At the DD-PBE0 on HSE06 geometries level, an arsenic-for-silicon substitution in α-quartz SiO2 (charge 0, spin 1/2, about C2 symmetry, nucleus: O with 1 Si at 1.62 Å and 1 As at 1.82 Å, 1.82 Å from the atom with the most spin, mean of 2 alike) (remark: this charge is never the stable one) shows a ¹⁷O isotropic hyperfine coupling constant of -138 MHz, a ¹⁷O dipolar hyperfine coupling T (A∥ = a_iso + 2T) of -40.7 MHz, a ¹⁷O nuclear quadrupole coupling e²Qq/h of -6.24 MHz and a net unpaired spin inside the atomic Voronoi polyhedron of 0.232 electrons.